Computed values

Aluminum-site lithium in AlN was studied in r2SCAN (remark: this charge state isn't settled), where its distance between Li and its nearest neighbor N in the 0 charge state equals 1.93 Å and its displacement of Li from the lattice site in charge state 0 equals 0.10 Å.

Boron-site lithium in hexagonal BN was studied in HSE06, where its distance between Li and its nearest neighbor N in the 0 charge state equals 1.94 Å, its displacement of Li from the lattice site in charge state 0 equals 1.22 Å, its distance between Li and its nearest neighbor N in the -1 charge state equals 1.79 Å, its displacement of Li from the lattice site in charge state -1 equals 1.10 Å, its distance between Li and its nearest neighbor N in the -2 charge state equals 1.75 Å and its displacement of Li from the lattice site in charge state -2 equals 0.85 Å.